DFT results

Crystal & System & Functional & Remark & Result \\
\hline
amorphous Ga-Zn oxide (Ga:Zn = 1:2) & Zn atom (bonded to 4 O; 3.53 Å from the defect) at an O vacancy (charge +2; the missing O was bonded to 1 Ga and 3 Zn; nearest metals Ga at 2.1 Å, Zn at 2.4 Å, Zn at 2.4 Å, Zn at 2.6 Å and Zn at 3.3 Å) & LAK on r2SCAN geometries & such values missed their lab check; a learned potential made the glass; includes a lasting rearrangement of the glass & ⁶⁷Zn quadrupole coupling constant (C_Q) 25.5 MHz \\
non-crystalline In–Ga–Zn oxide with [In]:[Ga]:[Zn] = 2:3:1 & Zn atom (bonded to 4 O; to 3 O without the defect; 2.90 Å from the defect) at interstitial H (charge -1; as H on metal; nearest metals In at 1.7 Å, Zn at 2.7 Å, Zn at 2.9 Å, Ga at 3.3 Å and Ga at 3.8 Å) & LAK on r2SCAN geometries & such values missed their lab check; a learned potential made the glass; usually not the lowest form at this charge; includes a lasting rearrangement of the glass & ⁶⁷Zn quadrupole coupling constant (C_Q) 32.1 MHz \\
a-Ga-Zn-O (cation ratio Ga:Zn = 1:5) & Zn atom (bonded to 4 O at 1.93 to 2.01 Å), quenched, defect-free, sample ID 5 & HSE06 on r2SCAN geometries & such values missed their lab check; a learned potential made the glass & ⁶⁷Zn quadrupole coupling constant (C_Q) 19.5 MHz \\
a-Ga-Zn-O (cation ratio Ga:Zn = 1:1) & Zn atom (bonded to 3 O at 1.86 to 2.09 Å), quenched, defect-free, sample ID 6 & DFT-r2SCAN & such values missed their lab check; a learned potential made the glass & ⁶⁷Zn quadrupole coupling constant (C_Q) 46.5 MHz; asymmetry η$_Q$ of the quadrupole coupling tensor 0.85 \\
amorphous In-Ga-Zn oxide (In:Ga:Zn = 1:3:2) & Zn atom (bonded to 4 O; 3.36 Å from the defect) at interstitial H (charge -1; as a hydroxyl; nearest metals Zn at 2.4 Å, Ga at 2.4 Å, In at 2.7 Å, Zn at 2.8 Å and Zn at 2.8 Å) & LAK on r2SCAN geometries & such values missed their lab check; a learned potential made the glass; metals trap two of the electrons, and in HSE06 such forms are almost never as stable as charge +1 & ⁶⁷Zn quadrupole coupling constant (C_Q) 16.8 MHz \\
non-crystalline In–Ga–Zn oxide with [In]:[Ga]:[Zn] = 4:2:3 & Zn atom (bonded to 5 O; to 4 O without the defect; 2.70 Å from the defect) at interstitial H (charge -1; as H on metal; nearest metals Zn at 1.6 Å, In at 2.0 Å, Zn at 2.7 Å, Zn at 2.8 Å and Zn at 3.1 Å) & LAK on r2SCAN geometries & such values missed their lab check; a learned potential made the glass; usually not the lowest form at this charge; includes a lasting rearrangement of the glass & ⁶⁷Zn quadrupole coupling constant (C_Q) 20.1 MHz \\
a-InGaZnO$_4$ (cooling rate 270 K/ps) & Zn atom (bonded to 4 O; 3.30 Å from the defect) at an O vacancy with one H 2.3 Å away (charge -1; as H on metal; the missing O was bonded to 2 In and 2 Zn; the metals nearest to the vacant site are Zn at 1.6 Å, In at 1.8 Å, Zn at 1.9 Å, In at 2.3 Å and Ga at 3.4 Å) & LAK on r2SCAN geometries & such values missed their lab check; a learned potential made the glass; it may ionize in a larger cell; metals trap two of the electrons, and in HSE06 such forms are almost never as stable as charge +1 & ⁶⁷Zn quadrupole coupling constant (C_Q) 24.3 MHz \\
amorphous In-Ga-Zn oxide (In:Ga:Zn = 3:1:2) & Zn atom (bonded to 4 O; to 5 O without the defect; 2.66 Å from the defect) at an O vacancy with one H 4.0 Å away (charge -1; as H on metal; the missing O was bonded to 2 In and 2 Zn; the metals nearest to the vacant site are In at 1.3 Å, In at 1.7 Å, In at 2.8 Å, Zn at 3.8 Å and Ga at 3.8 Å) & HSE06 on r2SCAN geometries & such values missed their lab check; a learned potential made the glass; metals trap two of the electrons, and in HSE06 such forms are almost never as stable as charge +1 & ⁶⁷Zn quadrupole coupling constant (C_Q) -15.3 MHz \\
a-In-Zn-O (cation ratio In:Zn = 2:1) & Zn atom (bonded to 4 O; 3.30 Å from the defect) at interstitial H (charge -1; as H on metal; nearest metals Zn at 1.7 Å, In at 1.9 Å, In at 2.7 Å, In at 3.1 Å and In at 3.2 Å) & DFT-r2SCAN & such values missed their lab check; a learned potential made the glass; usually not the lowest form at this charge; the sign means little, as η is near 1 & ⁶⁷Zn quadrupole coupling constant (C_Q) -20.3 MHz; asymmetry η$_Q$ of the quadrupole coupling tensor 0.99 \\
non-crystalline In–Ga–Zn oxide with [In]:[Ga]:[Zn] = 1:3:6 & Zn atom (bonded to 5 O; 3.71 Å from the defect) at an O vacancy with one H 2.9 Å away (charge -1; as H on metal; the missing O was bonded to 1 Ga and 2 Zn; the metals nearest to the vacant site are Ga at 1.5 Å, Zn at 1.7 Å, Zn at 1.8 Å, Zn at 2.7 Å and Ga at 3.3 Å) & LAK on r2SCAN geometries & such values missed their lab check; a learned potential made the glass; metals trap two of the electrons, and in HSE06 such forms are almost never as stable as charge +1 & ⁶⁷Zn quadrupole coupling constant (C_Q) -6.3 MHz \\
non-crystalline In–Ga–Zn oxide with [In]:[Ga]:[Zn] = 1:1:4 & Zn atom (bonded to 5 O at 1.97 to 2.48 Å), quenched, defect-free, sample ID 6 & DFT-r2SCAN & such values missed their lab check; a learned potential made the glass & ⁶⁷Zn quadrupole coupling constant (C_Q) -18.1 MHz; asymmetry η$_Q$ of the quadrupole coupling tensor 0.18 \\
non-crystalline In–Ga–Zn oxide with [In]:[Ga]:[Zn] = 2:1:2 & Zn atom (bonded to 4 O; 2.49 Å from the defect) at interstitial H (charge +1; as a hydroxyl; nearest metals Zn at 2.4 Å, Zn at 2.5 Å, Zn at 2.5 Å, In at 2.6 Å and In at 3.0 Å) & DFT-r2SCAN & such values missed their lab check; a learned potential made the glass; includes a lasting rearrangement of the glass & ⁶⁷Zn quadrupole coupling constant (C_Q) -17.7 MHz; asymmetry η$_Q$ of the quadrupole coupling tensor 0.06 \\
non-crystalline In–Ga–Zn oxide with [In]:[Ga]:[Zn] = 2:1:1 & Zn atom (bonded to 6 O; 3.61 Å from the defect) at an O vacancy (charge 0; the missing O was bonded to 1 In and 2 Ga; nearest metals Ga at 1.1 Å, Ga at 1.7 Å, In at 2.6 Å, In at 3.0 Å and Zn at 3.3 Å) & DFT-r2SCAN & such values missed their lab check; a learned potential made the glass & ⁶⁷Zn quadrupole coupling constant (C_Q) 11.1 MHz; asymmetry η$_Q$ of the quadrupole coupling tensor 0.74 \\
a-In-Zn-O (cation ratio In:Zn = 1:2) & Zn atom (bonded to 4 O at 1.91 to 2.09 Å), quenched, defect-free, sample ID 3 & HSE06 on r2SCAN geometries & such values missed their lab check; a learned potential made the glass & ⁶⁷Zn quadrupole coupling constant (C_Q) 26.8 MHz \\
a-In-Zn-O (cation ratio In:Zn = 1:3) & Zn atom (bonded to 4 O; 3.76 Å from the defect) at an O vacancy (charge 0; the missing O was bonded to 1 In and 3 Zn; nearest metals Zn at 1.5 Å, Zn at 1.5 Å, In at 2.1 Å, Zn at 2.5 Å and Zn at 3.0 Å) & LAK on r2SCAN geometries & such values missed their lab check; a learned potential made the glass; it may ionize in a larger cell & ⁶⁷Zn quadrupole coupling constant (C_Q) 17.7 MHz \\
non-crystalline In–Ga–Zn oxide with [In]:[Ga]:[Zn] = 2:1:3 & Zn atom (bonded to 4 O; 3.03 Å from the defect) at interstitial H (charge +1; as a hydroxyl; nearest metals In at 2.5 Å, In at 2.6 Å, Ga at 2.6 Å, Zn at 2.7 Å and In at 2.7 Å) & HSE06 on r2SCAN geometries & such values missed their lab check; a learned potential made the glass & ⁶⁷Zn quadrupole coupling constant (C_Q) 20.2 MHz \\
non-crystalline In–Ga–Zn oxide with [In]:[Ga]:[Zn] = 1:1:2 & Zn atom (bonded to 4 O; 3.91 Å from the defect) at an O vacancy holding two H (charge +2; as one H on metal and a hydroxyl; the missing O was bonded to 2 In and 2 Zn; nearest metals Zn at 1.9 Å, In at 2.2 Å, In at 2.5 Å, Zn at 2.6 Å and Ga at 3.3 Å) & HSE06 on r2SCAN geometries & such values missed their lab check; a learned potential made the glass & ⁶⁷Zn quadrupole coupling constant (C_Q) 14.7 MHz \\
non-crystalline In–Ga–Zn oxide with [In]:[Ga]:[Zn] = 1:4:1 & Zn atom (bonded to 4 O; 3.71 Å from the defect) at an O vacancy (charge 0; the missing O was bonded to 1 In, 1 Ga and 1 Zn; nearest metals In at 2.3 Å, Zn at 2.3 Å, Ga at 2.6 Å, Ga at 2.6 Å and Zn at 3.2 Å) & LAK on r2SCAN geometries & such values missed their lab check; a learned potential made the glass; it may ionize in a larger cell; includes a lasting rearrangement of the glass; the sign means little, as η is near 1 & ⁶⁷Zn quadrupole coupling constant (C_Q) 23.2 MHz \\
a-Ga-Zn-O (cation ratio Ga:Zn = 5:1) & Zn atom (bonded to 4 O; 2.97 Å from the defect) at interstitial H (charge -1; as a hydroxyl; nearest metals Zn at 2.2 Å, Ga at 2.6 Å, Ga at 2.7 Å, Ga at 2.8 Å and Ga at 2.9 Å) & DFT-r2SCAN & such values missed their lab check; a learned potential made the glass; metals trap two of the electrons; includes a lasting rearrangement of the glass & ⁶⁷Zn quadrupole coupling constant (C_Q) 15.8 MHz; asymmetry η$_Q$ of the quadrupole coupling tensor 0.01 \\
non-crystalline In–Ga–Zn oxide with [In]:[Ga]:[Zn] = 5:1:6 & Zn atom (bonded to 4 O; 3.22 Å from the defect) at an O vacancy holding one H (charge +1; as H on metal; the missing O was bonded to 4 Zn; nearest metals Zn at 1.9 Å, Zn at 1.9 Å, Zn at 1.9 Å, Zn at 2.2 Å and Ga at 3.4 Å) & DFT-r2SCAN & such values missed their lab check; a learned potential made the glass & ⁶⁷Zn quadrupole coupling constant (C_Q) 22.6 MHz; asymmetry η$_Q$ of the quadrupole coupling tensor 0.16 \\
non-crystalline In–Ga–Zn oxide with [In]:[Ga]:[Zn] = 3:2:1 & Zn atom (bonded to 5 O; 2.51 Å from the defect) at an O vacancy holding one H (charge +1; as H on metal; the missing O was bonded to 1 In, 2 Ga and 1 Zn; nearest metals Ga at 1.9 Å, In at 2.4 Å, Zn at 2.5 Å, Ga at 2.6 Å and Ga at 3.5 Å) & LAK on r2SCAN geometries & such values missed their lab check; a learned potential made the glass & ⁶⁷Zn quadrupole coupling constant (C_Q) 26.7 MHz \\
non-crystalline In–Ga–Zn oxide with [In]:[Ga]:[Zn] = 1:2:1 & Zn atom (neighbours O at 1.85, 1.88, 2.13 and 2.25 Å; nearest metal Ga at 3.03 Å; 2.21 Å from the defect) at an O vacancy (charge +2; the missing O was bonded to 2 Ga and 2 Zn; nearest metals Ga at 2.1 Å, Zn at 2.2 Å, Zn at 2.5 Å, Ga at 2.6 Å and Ga at 3.4 Å) & DFT-r2SCAN & such values missed their lab check; a learned potential made the glass; the sign means little, as η is near 1 & ⁶⁷Zn quadrupole coupling constant (C_Q) 47.1 MHz; asymmetry η$_Q$ of the quadrupole coupling tensor 0.97 \\
non-crystalline In–Ga–Zn oxide with [In]:[Ga]:[Zn] = 3:1:1 & Zn atom (bonded to 4 O; 2.23 Å from the defect) at an O vacancy holding one H (charge +1; as H on metal; the missing O was bonded to 3 In and 1 Zn; nearest metals In at 2.1 Å, In at 2.2 Å, Zn at 2.2 Å, In at 2.4 Å and Ga at 2.9 Å) & DFT-r2SCAN & such values missed their lab check; a learned potential made the glass & ⁶⁷Zn quadrupole coupling constant (C_Q) -25.2 MHz; asymmetry η$_Q$ of the quadrupole coupling tensor 0.88 \\
a-Ga-Zn-O (cation ratio Ga:Zn = 2:1) & Zn atom (bonded to 4 O; 3.10 Å from the defect) at an O vacancy (charge +2; the missing O was bonded to 2 Ga and 1 Zn; nearest metals Ga at 2.3 Å, Ga at 2.5 Å, Ga at 2.6 Å, Zn at 3.1 Å and Ga at 3.4 Å) & HSE06 on r2SCAN geometries & such values missed their lab check; a learned potential made the glass & ⁶⁷Zn quadrupole coupling constant (C_Q) 20.9 MHz \\
a-In-Zn-O (cation ratio In:Zn = 1:1) & Zn atom (neighbours O at 1.93, 1.97 and 2.06 Å; H at 1.70 Å; nearest metal Zn at 2.79 Å; 1.7 Å from the defect) at an O vacancy holding two H (charge +2; as one H on metal and a hydroxyl; the missing O was bonded to 2 In and 2 Zn; nearest metals Zn at 1.9 Å, In at 2.1 Å, Zn at 2.6 Å, In at 3.0 Å and In at 3.6 Å) & DFT-r2SCAN & such values missed their lab check; a learned potential made the glass; the sign means little, as η is near 1 & ⁶⁷Zn quadrupole coupling constant (C_Q) 13.0 MHz; asymmetry η$_Q$ of the quadrupole coupling tensor 0.95 \\
a-In-Zn-O (cation ratio In:Zn = 5:1) & Zn atom (bonded to 4 O at 1.97 to 2.09 Å), quenched, defect-free, sample ID 3 & HSE06 on r2SCAN geometries & such values missed their lab check; a learned potential made the glass & ⁶⁷Zn quadrupole coupling constant (C_Q) -22.9 MHz \\
a-In-Zn-O (cation ratio In:Zn = 1:5) & Zn atom (bonded to 4 O; 3.05 Å from the defect) at interstitial H (charge -1; as a hydroxyl; nearest metals Zn at 2.4 Å, Zn at 2.5 Å, Zn at 2.7 Å, Zn at 2.8 Å and In at 2.8 Å) & DFT-r2SCAN & such values missed their lab check; a learned potential made the glass; it may ionize in a larger cell; metals trap two of the electrons, and in HSE06 such forms are almost never as stable as charge +1; includes a lasting rearrangement of the glass & ⁶⁷Zn quadrupole coupling constant (C_Q) -27.6 MHz; asymmetry η$_Q$ of the quadrupole coupling tensor 0.09 \\
non-crystalline In–Ga–Zn oxide with [In]:[Ga]:[Zn] = 10:1:1 & Zn atom (bonded to 4 O and 1 H; to 5 O without the defect; 1.87 Å from the defect) at an O vacancy with one H 3.6 Å away (charge -1; as H on metal; the missing O was bonded to 3 In and 1 Zn; the metals nearest to the vacant site are In at 1.7 Å, In at 2.0 Å, In at 2.3 Å, In at 3.5 Å and In at 3.9 Å) & HSE06 on r2SCAN geometries & such values missed their lab check; a learned potential made the glass; it may ionize in a larger cell; metals trap two of the electrons, and in HSE06 such forms are almost never as stable as charge +1 & ⁶⁷Zn quadrupole coupling constant (C_Q) 12.5 MHz \\
non-crystalline In–Ga–Zn oxide with [In]:[Ga]:[Zn] = 5:1:3 & Zn atom (bonded to 4 O; 3.63 Å from the defect) at interstitial H (charge -1; as H on metal; nearest metals In at 1.8 Å, In at 2.0 Å, Zn at 2.5 Å, Zn at 2.7 Å and In at 2.9 Å) & DFT-r2SCAN & such values missed their lab check; a learned potential made the glass; usually not the lowest form at this charge & ⁶⁷Zn quadrupole coupling constant (C_Q) 21.3 MHz; asymmetry η$_Q$ of the quadrupole coupling tensor 0.34 \\